Calculated properties

GeC2Sn3Si2 (P1) by HSE06 hybrid DFT (remark: doubtful: it includes the strain energy of another functional's geometry) => formation energy referenced to the Cm phases of Ge$_{3}$Sn$_{3}$Si$_{2}$ and C$_{3}$Sn$_{3}$Si$_{2}$ 32.55 meV/atom